Simulation summary

YNiO3 in C2/m was studied in r2SCAN+U, where its largest atomic magnetic moment equals 1.44 μB, its saturation magnetization equals 0.22 T, its unsigned degree of spin polarisation at EF equals 100 % and its energy of the lowest non-ferromagnetic order relative to the ferromagnetic state equals 30 meV per magnetic atom. Experimentally, YNiO3 (monoclinic perovskite, P21/c) has an ordered moment of 1.4 μB (for Ni, Ni2+ site of charge-disproportionated structure). CoCsF₄ in P4/mmm was studied in DFT (PBE), where its largest atomic magnetic moment equals 2.85 μB, its saturation magnetization equals 0.00 T and its energy of the lowest non-ferromagnetic order relative to the ferromagnetic state equals -222 meV per magnetic atom. NiTiB₂O₆ in R-3 was studied in r2SCAN+U, where its largest atomic magnetic moment equals 1.73 μB, its saturation magnetization equals 0.00 T and its energy of the lowest non-ferromagnetic order relative to the ferromagnetic state equals -1 meV per magnetic atom. CrBa₂KTe₅ in Amm2 was studied in r2SCAN+rVV10 (remark: the magnetic order is undecided), where its largest atomic magnetic moment equals 3.07 μB, its saturation magnetization equals 0.00 T, its unsigned degree of spin polarisation at EF equals 0.0 % and its energy of the lowest non-ferromagnetic order relative to the ferromagnetic state equals -2 meV per magnetic atom. Within r2SCAN meta-GGA, CoCuKS₂ in I-4m2 is found to have a largest atomic magnetic moment of 2.16 μB and a saturation magnetization of 0.00 T. Within r2SCAN meta-GGA, ReMgSr₂O₆ in I4/m is found to have a largest atomic magnetic moment of 0.46 μB, a saturation magnetization of 0.10 T and an unsigned degree of spin polarisation at EF of 100 %. Within r2SCAN meta-GGA, Cs3TaTe5 in Cmc21 is found to have a largest atomic magnetic moment of 0.09 μB, a saturation magnetization of 0.01 T, an unsigned degree of spin polarisation at EF of 23 % and an energy of the lowest non-ferromagnetic order relative to the ferromagnetic state of 1 meV per magnetic atom. Within r2SCAN+U, LiNiO2 in Pmmn is found to have a largest atomic magnetic moment of 0.92 μB, a saturation magnetization of 0.00 T and an energy of the lowest non-ferromagnetic order relative to the ferromagnetic state of -86 meV per magnetic atom. MnF₃ in I4₁/a was studied in r2SCAN+U, where its largest atomic magnetic moment equals 3.30 μB and its saturation magnetization equals 0.66 T. Measurements on MnF3 (monoclinic, C2/c) find an ordered moment of 4 μB (for Mn, neutron diffraction). Within r2SCAN+rVV10, KCo2ScS4 in P-3m1 is found to have a largest atomic magnetic moment of 2.27 μB, a saturation magnetization of 0.00 T and an energy of the lowest non-ferromagnetic order relative to the ferromagnetic state of -93 meV per magnetic atom. Within DFT (PBE), Cr₂NaKF₆ in P2₁ is found to have a largest atomic magnetic moment of 3.03 μB, a saturation magnetization of 0.63 T and an energy of the lowest non-ferromagnetic order relative to the ferromagnetic state of 2 meV per magnetic atom. Within r2SCAN+rVV10, Mn₂MgCs₂Te₄ in P4₂/nnm is found to have a largest atomic magnetic moment of 4.32 μB, a saturation magnetization of 0.00 T and an energy of the lowest non-ferromagnetic order relative to the ferromagnetic state of -79 meV per magnetic atom.